DFT results

* C1 Si7 in No. 115: PBEsol lowest ω_opt(Γ) (< 0 if imaginary) 103.7 cm^-1, lattice thermal conductivity at 300 K, averaged over x, y and z 35.38 W/m-K, κ_L perpendicular to c at 300 K 38.46 W/m-K, lattice thermal conductivity parallel to c (300 K) 29.23 W/m-K, Tr(κ_L)/3 at 300 K with zero isotopic mass variance 36.30 W/m-K
* Cu1 Ru1 Ti2 in No. 123: PBEsol lowest ω_opt(Γ) (< 0 if imaginary) 91.65 cm^-1
* Li1 Se2 Zr1 in No. 164, ε_[0001] = +1.5%, uniaxial: HSEsol lowest ω_opt(Γ) (< 0 if imaginary) 147.8 cm^-1
* Ag2CdSe4 in I41/a: PBEsol lowest ω_opt(Γ) (< 0 if imaginary) 35.49 cm^-1
* Ag2CdSnS2Se2 in Fmm2: PET-OMAD-S (machine-learned potential) lowest ω_opt(Γ) (< 0 if imaginary) 32.70 cm^-1, lattice thermal conductivity at 300 K, averaged over x, y and z 0.825 W/m-K, Tr(κ_L)/3 at 300 K with zero isotopic mass variance 0.827 W/m-K
* Rh4Sn3Pb5 in P-43m, -1.2% uniaxial strain along [110]: SevenNet-l3i5 (machine-learned potential) lowest ω_opt(Γ) (< 0 if imaginary) 29.59 cm^-1
* FrAgF5 in C2/m: PBEsol lowest ω_opt(Γ) (< 0 if imaginary) 37.91 cm^-1
* Li2TlRhO4 in P2/m: HSE06 lowest ω_opt(Γ) (< 0 if imaginary) -171.6 cm^-1
* LaNaOTe in P4/nmm: HSE06 lowest ω_opt(Γ) (< 0 if imaginary) 54.83 cm^-1
* CrIr5 in Cmmm: r²SCAN lowest ω_opt(Γ) (< 0 if imaginary) 114.1 cm^-1
* Br1 H4 I1 Li2 O2 in No. 25, ε_[001] = +0.5%, uniaxial: r²SCAN lowest ω_opt(Γ) (< 0 if imaginary) 36.45 cm^-1, direction-averaged optical dielectric constant 2.979, direction-averaged n(0) 1.726
* Ca2 Cu1 O4 in No. 139, in the unit cell of Sr2CuO4: r²SCAN lowest ω_opt(Γ) (< 0 if imaginary) 77.61 cm^-1
* thortveitite-type indium disilicate, ε_[001] = +1%, uniaxial: PBEsol lowest ω_opt(Γ) (< 0 if imaginary) 106.9 cm^-1
* Be3 Hg1 S3 Se1 in No. 160, ε_[11-20] = +2%, uniaxial: PBEsol lowest ω_opt(Γ) (< 0 if imaginary) 36.27 cm^-1, direction-averaged optical dielectric constant 6.572, direction-averaged n(0) 2.564
* Cd3 Hg2 Te5 in No. 44: PET-OMat-S+D3(BJ) (machine-learned potential) lowest ω_opt(Γ) (< 0 if imaginary) 14.52 cm^-1, lattice thermal conductivity at 300 K, averaged over x, y and z 0.998 W/m-K, Tr(κ_L)/3 at 300 K with zero isotopic mass variance 1.002 W/m-K
* Lu2 O6 W1 in No. 121: PET-MAD-S 1.6 (machine-learned potential) lowest ω_opt(Γ) (< 0 if imaginary) 65.06 cm^-1